Computed values

| crystal | symmetry | case | method | remark | result | experiment |
|---|---|---|---|---|---|---|
| HfNbO4 | Pmmn | (010) surface, 3.6 Å film | LDA | - | density of states within about 0.2 eV of the Fermi level 0.216 states/eV per atom | - |
| Al2O3 | R3m | - | HSE06 | - | calculated widest gap near the Fermi level 6.043 eV; calculated gap between filled and empty levels 6.043 eV | Al2O3 (phase not stated): band gap 8.7 eV |
| TaN | - | (10-10)-oriented slab, about 8 Å thick | GGA-PBEsol | - | lattice constant a 2.895 Å; lattice constant b 5.174 Å; mean distance to the nearest neighbour 2.076 Å; height between the outermost atoms 5.601 Å | - |
| In₅P₃Bi₂ | I-4m2, No. 119 | (100) facet, 4.4 Å film | revPBE | - | calculated smallest direct gap 0.786 eV | - |
| Cd₂ZnS₂Se | I-4m2, No. 119 | (100) facet, 6.1 Å film | PBE0@PBE | - | ionization potential 6.6 eV | - |
| HfZrN2 | P-6m2 | - | LDA | - | density of states within about 0.4 eV of the Fermi level 0.246 states/eV per atom | - |
| ordered GeSb₂Se₀.₅Te₃.₅ | Cm, No. 8 | 2D sheet, 1 layer | SevenNet-0 (machine-learned potential) | doubtful: it includes the strain energy of another functional's geometry | energy of formation -0.2 eV per atom | - |
| Mo₂Ga₅ | P4/mbm, No. 127 | (100) facet, 13.7 Å film | GGA-PBE | - | density of states within about 0.2 eV of the Fermi level 0.573 states/eV per atom | - |
| TiCl₃ | - | Pb_Ti center in a sheet, 12.5% Pb | GGA-PBE | - | work function 5.4 eV | - |
| ordered NbWS₀.₅Se₃.₅ | Pm, No. 6 | Br_Se center (site 7 of 7), 1 in 14 | SevenNet-0 (machine-learned potential) | doubtful: it includes the strain energy of another functional's geometry | substitution energy -0.1 eV | - |
| CuAu-ordered In₀.₅Ga₀.₅Sb | P-4m2, No. 115 | Liᵢ⁰ center, 32-atom cell, from the pure elements | GGA-PBE | doubtful: it includes the strain energy of another functional's geometry | defect formation energy 0.1 eV | - |
| Ca₂NBr | R-3m, No. 166 | V_N⁰ center, under +2.25% of biaxial strain in the (0001) plane (on the ordered crystal's own axes), 28-atom cell, from the pure elements | PBE+D4 | doubtful: it includes the strain energy of another functional's geometry | defect formation energy 3.8 eV | - |
| Li₂Te | - | (111)-oriented slab, about 11 Å thick, with Cu for the outermost Li | GGA-PBE | - | electron affinity 4.1 eV | - |
| ordered AlAs₀.₅Sb₀.₅ | P1, No. 1 | Sb_Al⁰ center (site 2 of 6), 24-atom cell | RPBE+D3 | - | calculated gap between filled and empty levels 0.000 eV | - |
| Ga₃P₂As | P3m1, No. 156 | (11-20) facet, 5.8 Å film | HSE06@PBE | - | electron affinity 4.7 eV | - |
| ordered In₀.₅Ga₀.₅AlO₃ | Cm, No. 8 | - | GGA-PBEsol | - | density 5.335 g/cm³; mean distance to the nearest neighbour 1.881 Å; lattice constant a 11.56 Å; lattice constant b 3.015 Å; lattice constant c 6.196 Å; β of the conventional cell 105.3 ° | - |
| ordered In₀.₅Ga₀.₅Se | P-3m1, No. 164 | - | PBE+D3(BJ) | - | mean electron mass 0.08 electron masses | - |
| ordered Cd₀.₂₅Zn₀.₇₅S₀.₅Te₀.₅ | Cmm2, No. 35 | - | Stillinger-Weber (force field) | - | volume 25 Å³ per atom | - |
| BiSb3Te6 | Cm | - | PBE+D3(BJ) | - | mean spacing of the layers 6.199 Å | - |
| HfSn2Se6 | C2/m | neutral Se interstitial, 27-atom cell, from the pure elements | LDA | doubtful: it includes the strain energy of another functional's geometry | defect formation energy 0.8 eV | - |
| ordered MoS₁.₂₅Se₀.₇₅ | P3m1, No. 156 | V_Mo⁰ center (site 2 of 4), 36-atom cell, from the pure elements | LDA | doubtful: it includes the strain energy of another functional's geometry | defect formation energy 5.3 eV | - |
| ordered Hf₀.₅Zr₀.₅Se₂ | C2/m, No. 12 | 2D sheet, 3 layers | PBE+D3(BJ) | - | cleavage energy 0.5 J/m² | - |
| alpha-ZrNI | - | - | r2SCAN+D3(BJ) | - | volume 24 Å³ per atom | - |
| VOClBr | Imm2 | - | PBE+D3(BJ) | - | net moment 0.2 μB per atom | - |